| Formula | Space group | System | Theory | Remark | Result |
|---|---|---|---|---|---|
| baddeleyite-type HfO₂ | - | point defect Moᵢ, charge -1, spin 1/2, about C1 symmetry, nucleus: O with 3 Hf at 2.12 to 2.17 Å and 1 Mo at 2.14 Å, 2.14 Å from the atom with the most spin | r2SCAN on HSE06 geometries | in a test radical the isotropic part was over 25% off the all-electron value | isotropic ¹⁷O hyperfine constant A_iso -4.81 MHz; b(¹⁷O) in A∥ = a + 2b -5.11 MHz |
| alpha-quartz SiO₂ | P3₂21, trigonal | Hᵢ-As_Si complex, charge +1, spin 1/2, about C1 symmetry, nucleus: O with 2 Si at 1.60 to 1.61 Å, 4.13 Å from the atom with the most spin | PBEsol on HSE06 geometries | this charge is never the stable one | isotropic ¹⁷O hyperfine constant A_iso -4.97 MHz; b(¹⁷O) in A∥ = a + 2b -3.27 MHz; eQV_zz/h at the ¹⁷O nucleus -4.83 MHz; atomic spin population (Voronoi partitioning) 0.019 electrons |